Calculated properties

Task: estimate the r2SCAN+rVV10 result for W(NtBu)2(NMe2)2 adsorbed on Si(100)-(2×1), with one NH2 and one H on each dimer, and every NH2 on the same side of the row (coverage 0.42 per nm², intact) (remark: not checked against measurements).
Answer: adsorption energy (negative if bound) -0.80 eV

Task: estimate the ωB97M-V/SMD//B3LYP-D4 result for the first intermediate in the aqueous cleavage of the Si-N bond of Si(NH2)F2-NHSiH3 (a cluster model of silicon nitride) by OH⁻ with N(CH3)4⁺ (3 further explicit waters, etchant at 1 mol/L, its parts already together, associative path; at this point: adduct).
Answer: Si-N Wiberg bond order (bond to the leaving group) 0.74, intrinsic atomic orbital charge on the central Si 1.85 e, intrinsic atomic orbital charge on the leaving N -1.18 e and Si-O Wiberg bond order (new bond) 0.66

Task: estimate the ωB97M-V/SMD//B3LYP-D4 result for the second transition state in the aqueous cleavage of the Ga-O bond of Ga(OH)2(H2O)-OZn(OH)(H2O)2 (a cluster model of an oxide of In, Ga, Zn or Sn, such as IGZO or ITO) by HF (3 further explicit waters, etchant at 1 mol/L, a path on which the metal first binds the new group; at this point: Ga-O breaks).
Answer: Ga-O Wiberg bond order (bond to the leaving group) 0.10

Q: What does binary-encounter-Bethe (BEB) theory on G0W0 levels//ωB97X-D3(BJ) give for gaseous AlMe(SiH3) (name: methyl(silyl)aluminium) (remark: not checked against measurements)?
A: The total electron-impact ionization cross section at 8 eV is 0.152 Å², the total electron-impact ionization cross section at 10 eV is 0.669 Å², the total electron-impact ionization cross section at 12 eV is 1.43 Å², the total electron-impact ionization cross section at 15 eV is 3.34 Å², the total electron-impact ionization cross section at 20 eV is 6.48 Å² and the total electron-impact ionization cross section at 30 eV is 10.2 Å².

Q: What does RPBE//rev-vdW-DF2 give for Al(CH3)2I* → Al(CH3)2* + I* over the clean Al-terminated D023-ZrAl3(110) surface?
A: The activation barrier from the adsorbed reactant is 0.05 eV and the energy of the transition state relative to the gas-phase reactant is -0.50 eV.

Task: estimate the rev-vdW-DF2 result for AlF2* → AlF* + F* on the Al-terminated NiAl(100) surface (remark: this method puts whole depositions too far uphill).
Answer: reaction energy (each species adsorbed separately) -0.36 eV

Q: What does DFT-r2SCAN give for a B–H defect pair (B(In)–H(i)) in In1 P1 (charge -1, C3v symmetry, local vibrational mode: the 3rd highest of 7 found about its light atoms, 2-fold degenerate) (remark: the defect has a further local mode, which wasn't calculated)?
A: The share of the mode's kinetic energy (on the defect's B) is 0.81, the share of the mode's kinetic energy (on a P 2.07 Å from the defect's B, the highest in share of 3 such) is 0.06, the share of the mode's kinetic energy (on a P 2.07 Å from the defect's B, the 2nd highest in share of 3 such) is 0.06 and the share of the mode's kinetic energy (on a P 2.07 Å from the defect's B, the 3rd highest in share of 3 such) is 0.06.

Task: estimate the DFT-HSE06 result for Sr on Hf's site next to interstitial Li in monoclinic HfO2 (P21/c) (charge 0, spin 1/2, about C1 symmetry, nucleus: O with 3 Hf at 2.03 to 2.13 Å, 2.77 Å from the atom with the most spin) (remark: this charge is never the stable one; the sign means little, as η is near 1).
Answer: quadrupole coupling eQVzz/h of ¹⁷O -0.72 MHz and field-gradient asymmetry η 0.93

Task: estimate the DFT-r2SCAN result for Cl hopping between interstitial positions in Si2 Zr1 (No. 63) (at the energy minimum Cl displaces one Si atom and sits on its lattice site) (remark: not checked against measurements; reaching this path from the most stable site may cost more).
Answer: migration barrier for diffusion in three dimensions (without zero-point energy) 2.48 eV and migration barrier for diffusion in three dimensions (with zero-point energy) 2.49 eV

Q: What does DD-r2SCAN give for a Ga–vacancy defect pair (Ga(Zn)–V(In)) in Ga1 In1 O4 Zn1 (No. 10) (cation-ordered structure, In site coordinated by 6 O, average distance 2.19 Å, total magnetic moment 2 μB for q = 0 and 1 μB for q = -1) (remark: one charge is never the lowest (negative U); the same atoms are lower as another defect)?
A: The mass-weighted displacement ΔQ between the charge states (0/-1) is 3.53 amu^½ Å and the largest displacement of an atom between the charge states (0/-1) is 0.21 Å.

Q: What does DFT-HSE06 give for a Mg–Sn defect pair (Mg(In)–Sn(In)) in bixbyite In2O3 (charge +1, spin 1/2, on the In site with 6 O at a mean 2.18 Å and the In site with 6 O at a mean 2.19 Å, about C1 symmetry, nucleus: Sn with 6 O at 2.06 to 2.10 Å, part of the defect, 5.13 Å from the atom with the most spin)?
A: The net spin on the atom (in its Voronoi cell) is 0.000 electrons.

Task: estimate the ωB97X-D3(BJ) result for the gas-phase formation of MoBr3Cl and SiBrCl3 from MoBr4 and SiCl4 via ligand exchange.
Answer: activation entropy at 298 K and 1 bar (from separated reactants, triplet path) -168.6 J/(mol K) and zero-point contribution to the activation enthalpy (from separated reactants, triplet path) 2.0 kJ/mol